Calculated properties

Calculations on Ni1 P1 [Pbca] with RPBE (remark: doubtful: it includes the strain energy of another functional's geometry) yield a formation energy from the elements of -0.36 eV per atom.

With r²SCAN+D3(BJ), we obtain for LiZrTa [P63/mmc] a formation energy from the elements of 0.39 eV per atom.